We ran DFT-r2SCAN on TiFe22B6 (space group Fm-3m, No. 225) and found that its volume is 10 Å³ per atom.

When NbCoNi2 (space group Amm2, No. 38) is calculated with DFT-r2SCAN, the volume is 12 Å³ per atom.

We ran DFT-r2SCAN on SrCdP4O12 (space group P21/c) and found that its volume is 13 Å³ per atom.

When HfNbPt4 (space group C2/m, No. 12) is calculated with DFT-r2SCAN, the volume is 17 Å³ per atom.

We ran DFT-r2SCAN on Li2TcGaH6 (space group Cm) and found that its volume is 11 Å³ per atom.

We ran DFT-r2SCAN on BaAu6Ge2 (space group P4/mmm, No. 123) and found that its volume is 21 Å³ per atom.

When NbCoRhCu (space group F-43m) is calculated with DFT-r2SCAN, the volume is 14 Å³ per atom.

We ran DFT-r2SCAN on LaHfFe10 (space group Pmmm, No. 47) and found that its volume is 15 Å³ per atom.

When MgHf2C (space group R-3m, No. 166) is calculated with DFT-r2SCAN, the volume is 18 Å³ per atom.

We ran DFT-r2SCAN on MgZn10Ga2 (space group Fmmm, No. 69) and found that its volume is 16 Å³ per atom.

We ran DFT-r2SCAN on Y2BiPuO8 (space group Cmmm, No. 65) and found that its volume is 15 Å³ per atom.

When RbSn2VF8 (space group P-1, No. 2) is calculated with r²SCAN+U+rVV10, the volume is 16 Å³ per atom.

When ZnSnGe2O6 (space group C2/c, No. 15) is calculated with DFT-r2SCAN, the volume is 15 Å³ per atom.

When CsYGeI6 (space group P312, No. 149) is calculated with r²SCAN+rVV10, the volume is 48 Å³ per atom.

We ran DFT-r2SCAN on AgGaO(SeO4) (space group C2/c) and found that its volume is 12 Å³ per atom.

When Dy2Zn(SO4)2(TeO3)2 (space group P-1, No. 2) is calculated with DFT-r2SCAN, the volume is 14 Å³ per atom.

When FeIr (space group I41/amd, No. 141) is calculated with DFT-r2SCAN, the volume is 13 Å³ per atom.

When ZnMo2O4 (space group P1) is calculated with r²SCAN+U, the volume is 12 Å³ per atom.

When Ca2Pt3Ga4Si (space group P-4m2, No. 115) is calculated with DFT-r2SCAN, the volume is 19 Å³ per atom.

When SrAgIn (space group Pnma, No. 62) is calculated with DFT-r2SCAN, the volume is 27 Å³ per atom.

We ran r²SCAN+rVV10 on Sc4SnTe3 (space group I4/mmm) and found that its volume is 25 Å³ per atom.

When CsAgThSe3 (space group Cmcm, No. 63) is calculated with r²SCAN+rVV10, the volume is 31 Å³ per atom.

We ran DFT-r2SCAN on SrGaAl (space group P-6m2) and found that its volume is 27 Å³ per atom.

When Zr6GeTe2 (space group P-62m, No. 189) is calculated with DFT-r2SCAN, the volume is 22 Å³ per atom.